crystal, space group, system, method, remark, result
AuSn2In, P4/mmm, -, PBEsol, -, bulk modulus 69 GPa
S4 V1 W2, C2/m, -, WC, doubtful: it includes the strain energy of another functional's geometry, energy of formation -0.80 eV/atom
VWN2, Pmm2, -, revTPSS, -, density of states within about 0.2 eV of the Fermi level 0.471 states/eV per atom; mean Fermi velocity 3.967 10⁵ m/s
Ge2 N2 O1, Cmc2_1, (001) plane strained biaxially by +0.8%, PBEsol, -, static permittivity 7.7
Zr2Pd2AlSb, I-42d, -, PBEsol, -, volume 20.2 Å³/atom
1T-HfSe2, P-3m1, at 1 GPa, LDA, -, volume 22.6 Å³/atom
Ag1 Cu3 Ni2, P6/mmm, -, EAM (force field), -, elastic constant C44 35.84 GPa; Poisson's ratio (Hill average) 0.349; longitudinal speed of sound in a polycrystal 4.860 km/s; transverse speed of sound in a polycrystal 2.341 km/s; elastic Debye temperature 325.2 K
Br6 Ca1 La1 Na1, P3, lattice fixed to that of NaSrLaBr6, PBEsol, without LO-TO splitting, top optical phonon 141 cm-1